When Si-site Pt (Pt_Si) in zincblende SiGe [F-43m, #216] (an ordered alloy, charge +1, spin 1/2, about C3v symmetry, nucleus: Ge with 4 Si at 2.40 to 2.41 Å, 6.12 Å from the atom with the most spin, mean of 3 alike) is calculated with HSE (remark: sensitive to the k-mesh), the net spin on the atom (in its Voronoi cell) is 0.015 electrons, the net s spin on the atom (in its PAW sphere) is 0.001 electrons, the net p spin on the atom (in its PAW sphere) is 0.008 electrons and the net d spin on the atom (in its PAW sphere) is 0.001 electrons.

When Zr-site Sc complexed with O-site Cl (Sc_Zr–Cl_O) in monoclinic ZrO2 (charge +1, spin 1/2, on the O site with 3 Zr at a mean 2.09 Å, about C1 symmetry, nucleus: Cl with 3 O at 2.40 to 2.73 Å, 1 Sc at 2.41 Å and 3 Zr at 2.54 to 3.09 Å, part of the defect, 2.4 Å from the atom with the most spin) is calculated with PBEsol on HSE06 geometries (remark: this charge is never the stable one; the sign means little, as η is near 1), the quadrupole coupling eQVzz/h of ³⁵Cl is -18.9 MHz.

We ran DD-PBE0 on HSE06 geometries on Zr-site La complexed with Zr-site La (La_Zr–La_Zr) in HfZrO4 [Pc, #7] (polar orthorhombic phase, Hf and Zr in alternate (001) planes, charge -1, spin 1/2, about C1 symmetry, nucleus: Zr with 7 O at 2.02 to 2.28 Å, 2.12 Å from the atom with the most spin) (remark: this charge is never the stable one) and found that its quadrupole coupling eQVzz/h of ⁹¹Zr is 39.8 MHz and its net spin on the atom (in its Voronoi cell) is -0.013 electrons.

We ran HSE on interstitial O near the a-La2O3/a-SiO2 interface (a-SiO2, 4.8 Å from interface 2, bonding 1 O + 1 Si (charge 0) / 2 Si (charge -2)) (remark: one site in one model; shallow levels aren't counted; includes a wider rearrangement of the stack; the defect moves or rebonds away from this site; its depth differs with its charge) and found that its stable charge with the Fermi level at the VBM of amorphous La2O3 is 0.00 e and its stable charge with the Fermi level at the CBM of amorphous La2O3 is -2 e.

When an N atom (in C6H18N3Sn; bonded to 2 C and Sn; one of 3 alike) of the adsorbed product of the step O-H* + Sn(NMe2)4 → O-Sn(NMe2)3* + HNMe2 on amorphous SiO2 surface at a coverage of 4.1 OH per nm² (adsorbate coverage of 0.69 per nm²) is calculated with r²SCAN on r²SCAN+rVV10 geometries (remark: one small patch, and a learned potential made the glass; the surface is metastable, as it has a lower form; the product may have lower forms), the Bader charge of N (ground state) is -1.28 e, the Bader charge of N (with the core hole, counting its charge) is -1.18 e, the adsorbate's gain of Bader electrons with the core hole (which overstates the charge transfer) is 0.09 and the range of the initial-state N 1s shifts over the like atoms (highest less lowest) is 0.39 eV.

We ran RPBE on Pt2Si [I4/mmm, #139] (tensile loading in the [001] direction, uniaxial stress state) (remark: past the first instability in r2SCAN) and found that its true tensile stress (at 32.5% tensile strain) is 29.7 GPa, its true tensile stress (at 35% tensile strain) is 30.0 GPa, its true tensile stress (at 37.5% tensile strain) is 30.1 GPa, its true tensile stress (at 40% tensile strain) is 30.0 GPa, its true tensile stress (at 42.5% tensile strain) is 29.7 GPa and its true tensile stress (at 45% tensile strain) is 29.3 GPa.

When a Zn atom (neighbours O at 1.98, 2.02 and 2.04 Å; H at 1.70 Å; nearest metal Zn at 2.92 Å; 1.7 Å from the defect) at an O vacancy holding one H (charge +1; as H on metal; the missing O was bonded to 2 In and 2 Zn; nearest metals In at 1.9 Å, Zn at 2.0 Å, Zn at 2.4 Å, In at 2.6 Å and Ga at 3.5 Å) in amorphous In-Ga-Zn oxide (In:Ga:Zn = 5:1:3) is calculated with LAK on r²SCAN geometries (remark: such values missed their lab check; a learned potential made the glass), the quadrupole coupling C_Q of ⁶⁷Zn is -14.3 MHz and the field-gradient asymmetry η is 0.52.

When interstitial H near the interfaces of the Si(001)/SiO2/Hf0.5Zr0.5O2 stack (0.7 Å into the amorphous SiO2 from interface 2, the first interface of SiO2 with Hf0.5Zr0.5O2, bonded to 1 O at charge +1, bonded to 1 Hf + 1 Zr at charge -1, Fermi level at the VBM of Si, against H2 molecules) is calculated with HSE (remark: one site in one model; the H stays a proton, with its electrons on the stack's own atoms; not checked against measurements), the formation energy (charge 0) is 1.32 eV.

When an O atom (bonded to 2 In and 1 Ga; 3.06 Å from the defect) at an O vacancy (charge 0; the missing O was bonded to 2 In and 1 Ga; nearest metals In at 1.6 Å, Ga at 1.7 Å, In at 2.6 Å, In at 3.3 Å and In at 3.6 Å) in amorphous indium-gallium oxide (2:1 In:Ga) is calculated with HSE06 on r²SCAN geometries (remark: such values missed their lab check; a learned potential made the glass), the quadrupole coupling C_Q of ¹⁷O is 5.01 MHz.

When the band of the bend of CH bonded to two C and Hf (mixed with the C-C stretch of CH bonded to two C; C-C stretch of CH3 bonded to C; the 3rd highest in wavenumber of 8 such; one mode per cell) at the reacting site after the step O-H* + Hf(MeCp)2Me(OMe) → O-Hf(MeCp)2(OMe)* + CH4 on hydroxylated α-Al2O3(0001) (15.3 bridging OH/nm²) (supercell cross-section 1.4 nm²) is calculated with rev-vdW-DF2 (remark: not checked against measurements; the product may have lower forms), the infrared intensity (per cell, field normal to the surface) is 0.9 km/mol.

When ZrO2:Si,Sn (3.12 and 3.12 cat%, respectively) in the monoclinic P21/c phase (stress-free, Zr30SiSnO64 SQS supercell, one configuration) is calculated with LDA (remark: not checked against measurements), the shortest edge of the pseudocubic cell is 5.102 Å, the middle edge of the pseudocubic cell is 5.141 Å and the longest edge of the pseudocubic cell is 5.280 Å.

When a surface Mo atom (bonded to H and 10 Mo; level with the adsorbate-free surface's top heavy atom; one of 2 alike) beside the adsorbed product of the step Ti(NMe2)3* → Ti(NMe2)2* + NMe2* (earlier: Ti(NMe2)4 dissociates at its bond to NMe2) on bare Mo(110) (coverage 0.89 per nm²) is calculated with RPBE ΔSCF on r²SCAN+rVV10 geometries (remark: its lab check passed, but had no case like this; the product may have lower forms), the core-level Mo 3d5/2 binding energy (from the Fermi level, calibrated to one measured line) is 227.58 eV and the core-level Mo 3d5/2 binding-energy shift (relative to the substrate's own line) is -0.32 eV.

We ran HSE06-D3(BJ)//r²SCAN+rVV10 on the reaction H2 → H* + H* (dissociative adsorption) on bare TiO2(110) (rutile) (periodic surface cell, 1.15 nm²) (remark: not checked against measurements; a product with both H on O may be much lower; sensitive to the slab's thickness) and found that its reaction energy (from the separated reactants to the product) is 0.11 eV.

We ran r²SCAN on a Ga atom (bonded to 4 O at 1.84 to 1.88 Å) in amorphous gallium-zinc oxide (1:1 Ga:Zn) (quenched, defect-free, sample ID 5) (remark: such values missed their lab check; a learned potential made the glass) and found that its quadrupole coupling C_Q of ⁷¹Ga is 17.5 MHz and its field-gradient asymmetry η is 0.20.

We ran r²SCAN on an In atom (neighbours O at 2.08, 2.11, 2.24, 2.26, 2.27 and 2.29 Å; nearest metal In at 3.07 Å; 2.6 Å from the defect) at interstitial H (charge +1; as a hydroxyl; nearest metals In at 2.4 Å, Zn at 2.5 Å, In at 2.6 Å, In at 2.7 Å and In at 3.0 Å) in a-InGaZnO (In:Ga:Zn = 5:1:6) (remark: such values missed their lab check, which had only other elements; a learned potential made the glass) and found that its quadrupole coupling C_Q of ¹¹⁵In is -241 MHz and its field-gradient asymmetry η is 0.26.

When O-site F complexed with O-site F (F_O–F_O) in sinoite (Si2N2O) (ground-state structure at each charge state q) is calculated with DD-r²SCAN (remark: the pair may not be bound; not checked against measurements), the lowest principal value of the elastic dipole (positive if it expands the crystal) (charge +2, Fermi level at the valence band top) is -10.8 eV, the middle principal value of the elastic dipole (positive if it expands the crystal) (charge +2, Fermi level at the valence band top) is -0.9 eV and the highest principal value of the elastic dipole (positive if it expands the crystal) (charge +2, Fermi level at the valence band top) is 2.8 eV.

When an O vacancy near the interface of an amorphous SiO2 layer on a MoS2 monolayer (4.5 Å into the amorphous SiO2 from interface 1, total charge 0, reaction: Si-Si + H2O → Si-OH + H-Si) is calculated with HISS (remark: one path at one site in one model; may include a change elsewhere in the stack; the products have a lower arrangement; not checked against measurements), the energy of the final state relative to the neutral site alone and H2O in the gas is -1.07 eV.

When Sn-site Hg (Hg_Sn) in tetragonal rutile SnO2 (charge +1, spin 1/2, about C2h symmetry, nucleus: Sn with 6 O at 2.05 to 2.11 Å, 3.65 Å from the atom with the most spin, mean of 4 alike) is calculated with HSE, the net spin on the atom (in its Voronoi cell) is 0.000 electrons and the net d spin on the atom (in its PAW sphere) is 0.001 electrons.

We ran HISS on interstitial hydrogen near the HfO2/Ge(001) heterointerface (0.4 Å into the Ge from interface 2, the lower (001) face of Ge against HfO2, bonded to 1 O at charge +1, bonded to 1 O at charge -1) (remark: one site in one model; one charge is only metastable; includes a wider rearrangement of the stack; its rebonding leaves an atom further out short of a bond; the H stays a proton, with its electrons on the stack's own atoms; its depth differs with its charge; the same calculation in HSE06 missed its lab check) and found that its transition level above valence band of Ge (0/-1) is -0.60 eV.

When an O atom (neighbours Zn at 1.90 Å (which has 4 O), Zn at 1.97 Å (4 O), In at 2.11 Å (6 O)) in a-InGaZnO (In:Ga:Zn = 1:3:6) (quenched, defect-free, sample ID 8) is calculated with HSE06 ΔSCF on r²SCAN geometries (remark: not checked against measurements; a learned potential made the glass), the core-level O 1s binding-energy shift (relative to its element's mean in the defect-free film) is -1.07 eV.

When an O atom (bonded to 1 Si at 1.60 Å and 1 Ga at 1.84 Å with an angle of 130°; 5.0 Å from the defect's centre; 0.9 Å into the amorphous SiO2 from the interface) at an N vacancy (charge +1; 3.4 Å into the GaN from the interface) in a stack of SiO2/GaN(1-100) interface is calculated with PBEsol ΔSCF on HSE06 geometries (remark: atoms' shifts narrowly missed their lab check; one small model of the interface), the core-level O 1s binding-energy shift (relative to the mean line inside the amorphous SiO2 without the defect) is -0.72 eV, the initial-state part of the O 1s shift (relative to the mean line inside the amorphous SiO2 without the defect) is 0.51 eV and the final-state (screening) part of the O 1s shift (relative to the mean line inside the amorphous SiO2 without the defect) is -1.23 eV.

We ran r²SCAN on an O atom (bonded to 3 Ga; 3.55 Å from the defect) at interstitial H (charge -1; as H on metal; nearest metals Ga at 1.5 Å, Ga at 3.3 Å, Zn at 3.3 Å, Ga at 3.3 Å and Ga at 3.4 Å) in amorphous gallium-zinc oxide (2:1 Ga:Zn) (remark: such values missed their lab check; a learned potential made the glass; usually not the lowest form at this charge; includes a lasting rearrangement of the glass; the sign means little, as η is near 1) and found that its quadrupole coupling C_Q of ¹⁷O is 4.77 MHz and its field-gradient asymmetry η is 0.91.

When the reactant complex of the gas-phase oxidative addition Rh(Me-amd)(CO)2 + SiH2Cl2 → RhH(Me-amd)(SiHCl2)(CO)2 (Me-amd = N,N'-dimethylacetamidinate) (singlet; Me-amd: N,N'-dimethylacetamidinate) is calculated with ωB97X-D3(BJ), the entropy at 298 K and 1 bar relative to the separated reactants is -168.0 J/(mol K) and the total Hirshfeld charge on the first reactant's atoms is 0.13 e.

When the second transition state in the aqueous cleavage of the Si-O bond of Si(OH)3-OH by OH⁻ (2 further explicit waters, etchant at 1 mol/L, associative path; at this point: Si-O breaks) is calculated with ωB97M-V/SMD//B3LYP-D4, the Si-O Wiberg bond order (bond to the leaving group) is 0.22, the intrinsic atomic orbital charge on the central Si is 1.89 e and the intrinsic atomic orbital charge on the leaving O is -0.92 e.